Simulation summary

When Rb₃PbSn₂Cl₉ (P3̄m1, no. 164) is calculated with r²SCAN+rVV10, the Rb 4p PDOS per atom integrated over occupied states is 6.0, the Rb 4p-band center vs. VBM (occupied states) is -12.12 eV, the Pb 6s PDOS per atom integrated over occupied states is 1.9, the Pb 6s-band center vs. VBM (occupied states) is -7.93 eV, the Pb 6p PDOS per atom integrated over occupied states is 1.3 and the Sn 5s PDOS per atom integrated over occupied states is 1.9. We ran DFT (r2SCAN) on NiIrCu (Cmcm, no. 63) and found that its Ni 3d PDOS per atom integrated over occupied states is 8.8, its mean energy of the filled nickel 3d states measured from the Fermi level is -2.02 eV, its Ir 5d PDOS per atom integrated over occupied states is 8.0, its mean energy of the filled iridium 5d states measured from the Fermi level is -3.66 eV, its Cu 3d PDOS per atom integrated over occupied states is 9.7 and its mean energy of the filled copper 3d states measured from the Fermi level is -2.84 eV. We ran DFT (r2SCAN) on NiPtCuIn (F4̄3m, no. 216) and found that its In 5s PDOS per atom integrated over occupied states is 1.2, its mean energy of the filled indium 5s states measured from the Fermi level is -6.89 eV, its In 5p PDOS per atom integrated over occupied states is 2.5 and its mean energy of the filled indium 5p states measured from the Fermi level is -4.11 eV. We ran r²SCAN+rVV10 on Mg3Ge2O5(OH)4 (P31m) and found that its Ge 4s PDOS per atom integrated over occupied states is 0.5, its Ge 4s-band center vs. VBM (occupied states) is -7.85 eV, its Ge 4p PDOS per atom integrated over occupied states is 1.0, its Ge 4p-band center vs. VBM (occupied states) is -4.65 eV, its O 2p PDOS per atom integrated over occupied states is 5.2 and its O 2p-band center vs. VBM (occupied states) is -2.53 eV. We ran DFT (r2SCAN) on Sr₅B₄TeO₁₄ (P4/mnc, no. 128) and found that its B 2p PDOS per atom integrated over occupied states is 1.0, its B 2p-band center vs. VBM (occupied states) is -4.19 eV, its Te 5s PDOS per atom integrated over occupied states is 0.7, its Te 5s-band center vs. VBM (occupied states) is -10.00 eV, its Te 5p PDOS per atom integrated over occupied states is 1.3 and its Te 5p-band center vs. VBM (occupied states) is -6.06 eV. We ran DFT (r2SCAN) on KPaGeO5 (C2/c) and found that its K 3p PDOS per atom integrated over occupied states is 6.0, its K 3p-band center vs. VBM (occupied states) is -11.00 eV, its Pa 6d PDOS per atom integrated over occupied states is 1.6, its Pa 6d-band center vs. VBM (occupied states) is -2.82 eV, its Pa 5f PDOS per atom integrated over occupied states is 1.5 and its Pa 5f-band center vs. VBM (occupied states) is -1.63 eV. When Rb₃TaH₈ (C2/c, no. 15) is calculated with DFT (r2SCAN), the Rb 4p PDOS per atom integrated over occupied states is 6.0, the Rb 4p-band center vs. VBM (occupied states) is -9.57 eV, the Ta 5d PDOS per atom integrated over occupied states is 3.8, the Ta 5d-band center vs. VBM (occupied states) is -0.54 eV, the H 1s PDOS per atom integrated over occupied states is 1.3 and the H 1s-band center vs. VBM (occupied states) is -0.81 eV. We ran DFT (r2SCAN) on Zr₂PdCu₃In₂ (P4̄m2, no. 115) and found that its In 5s PDOS per atom integrated over occupied states is 1.2, its mean energy of the filled indium 5s states measured from the Fermi level is -6.76 eV, its In 5p PDOS per atom integrated over occupied states is 2.7 and its mean energy of the filled indium 5p states measured from the Fermi level is -3.24 eV. We ran DFT (r2SCAN) on LaSc₃Cu₈ (P3m1, no. 156) and found that its La 5d PDOS per atom integrated over occupied states is 3.0, its mean energy of the filled lanthanum 5d states measured from the Fermi level is -2.42 eV, its La 4f PDOS per atom integrated over occupied states is 0.2, its mean energy of the filled lanthanum 4f states measured from the Fermi level is -1.82 eV, its Sc 3d PDOS per atom integrated over occupied states is 1.9 and its mean energy of the filled scandium 3d states measured from the Fermi level is -1.92 eV. We ran r²SCAN+U+rVV10 on Rb3Cr2SnBr9 (P-3m1) and found that its Rb 4p PDOS per atom integrated over occupied states is 6.0, its mean energy of the filled rubidium 4p states measured from the Fermi level is -11.49 eV, its Cr 3d PDOS per atom integrated over occupied states is 4.7, its mean energy of the filled chromium 3d states measured from the Fermi level is -2.31 eV, its Sn 5s PDOS per atom integrated over occupied states is 1.9 and its mean energy of the filled tin 5s states measured from the Fermi level is -6.10 eV. When U₃Fe₄Ge₄ (Immm, no. 71) is calculated with DFT (r2SCAN), the Ge 4s PDOS per atom integrated over occupied states is 1.3, the mean energy of the filled germanium 4s states measured from the Fermi level is -8.85 eV, the Ge 4p PDOS per atom integrated over occupied states is 2.9 and the mean energy of the filled germanium 4p states measured from the Fermi level is -2.88 eV. When MgZr₆N (P1̄, no. 2) is calculated with DFT (r2SCAN), the Zr 4d PDOS per atom integrated over occupied states is 3.0, the mean energy of the filled zirconium 4d states measured from the Fermi level is -1.37 eV, the N 2p PDOS per atom integrated over occupied states is 4.0 and the mean energy of the filled nitrogen 2p states measured from the Fermi level is -4.97 eV. We ran DFT (r2SCAN) on YAu₂Ge (Cmcm, no. 63) and found that its Ge 4p PDOS per atom integrated over occupied states is 3.3 and its mean energy of the filled germanium 4p states measured from the Fermi level is -3.40 eV. We ran DFT (r2SCAN) on Au₈Zn₃In₂ (Cmmm, no. 65) and found that its In 5p PDOS per atom integrated over occupied states is 2.3 and its mean energy of the filled indium 5p states measured from the Fermi level is -3.60 eV. We ran DFT (r2SCAN) on ordered Cd₀.₅Zn₀.₅O (R3m, no. 160) and found that its Cd 4d PDOS per atom integrated over occupied states is 9.9, its Cd 4d-band center vs. VBM (occupied states) is -6.76 eV, its Zn 3d PDOS per atom integrated over occupied states is 9.9, its Zn 3d-band center vs. VBM (occupied states) is -4.61 eV, its O 2p PDOS per atom integrated over occupied states is 5.3 and its O 2p-band center vs. VBM (occupied states) is -2.47 eV. We ran DFT (r2SCAN) on K₂MgNpO₆ (Fm3̄m, no. 225) and found that its K 3p PDOS per atom integrated over occupied states is 6.0, its mean energy of the filled potassium 3p states measured from the Fermi level is -11.38 eV, its Np 6d PDOS per atom integrated over occupied states is 1.8, its mean energy of the filled neptunium 6d states measured from the Fermi level is -3.28 eV, its Np 5f PDOS per atom integrated over occupied states is 3.6 and its mean energy of the filled neptunium 5f states measured from the Fermi level is -2.28 eV.